DFT results

We ran DFT (LDA) on HfNb₃Si₄ (space group #6) and found that its density of states within about 0.2 eV of the Fermi energy is 0.535 states/eV per atom.

When K₄SnS₄ (space group #215) is calculated with HSE06@PBE, the calculated electronic band gap is 2.98 eV.